Simulation summary

r2SCAN predicts that NdZr3Ta2 in P4/nmm has an E_form of 0.07 eV atom⁻¹.
r²SCAN+rVV10 predicts that P4PtSi2 in No. 14 has an E_form of -0.30 eV atom⁻¹.
HSE06 predicts that charge-disproportionated calcium ferrate(IV) has an E_form of -2.06 eV atom⁻¹.
r2SCAN predicts that Ag6KNbNdO12Sc3 in No. 149 has an E_form of -2.19 eV atom⁻¹.
r2SCAN gives SiSrZr in No. 11 an E_form of -0.59 eV atom⁻¹.
r2SCAN predicts that In4LaY in No. 51 has an E_form of -0.61 eV atom⁻¹.
r²SCAN+rVV10 predicts that F6H3MoN in No. 8 has an E_form of -1.92 eV atom⁻¹.
r²SCAN+rVV10 predicts that ORhSe in No. 2 has an E_form of -0.66 eV atom⁻¹.
r²SCAN+rVV10 gives ScCr3As3 in P4/nmm an E_form of -0.46 eV atom⁻¹.
r2SCAN gives AsC2Cr4Ga in No. 194 an E_form of -0.08 eV atom⁻¹.
r2SCAN gives AlBe2Ge2N5 in No. 4 an E_form of -0.93 eV atom⁻¹.
PBEsol predicts that La3Mn2N6 in No. 139 has an E_form of -1.04 eV atom⁻¹.
r2SCAN gives B2BeO4 in No. 108 an E_form of -2.65 eV atom⁻¹.
r²SCAN+rVV10 gives ZnAl2SnO6 in Cm an E_form of -2.59 eV atom⁻¹.
r2SCAN gives NaLi3Hf2S6 in C2/m (no spin) an E_form of -1.62 eV atom⁻¹.
r2SCAN gives AgAl3O5 in No. 12 an E_form of -2.72 eV atom⁻¹.